Formula & Symmetry & Case & Theory & Result \\
\hline
tetragonal YSc$_2$InN$_4$ & No. 119 & ε$_{biax}$ = +1% in the (001) plane & PET-OMAD-S+D3(BJ) (machine-learned potential) & energy relative to the unstrained structure 2.814 meV per atom; mean in-plane stress σ$_∥$ (positive = tensile) 3.667 GPa \\
trigonal Si$_3$CSn$_2$ & No. 156 & ε$_{biax}$ = +3% in the (0001) plane & SCAN & energy relative to the unstrained structure 20.63 meV per atom; mean in-plane stress σ$_∥$ (positive = tensile) 5.055 GPa \\
α-GeSe & No. 62 & ε$_{biax}$ = -3% in the (100) plane & DFT (LDA) & energy relative to the unstrained structure 14.25 meV per atom; mean in-plane stress σ$_∥$ (positive = tensile) -3.761 GPa \\
anti-Ruddlesden-Popper Sr$_4$Sb$_2$O & No. 139 & strained +4.5% in shear between [100] and [001] & DFT-PBEsol & energy relative to the unstrained structure 4.675 meV per atom; shearing stress 1.111 GPa \\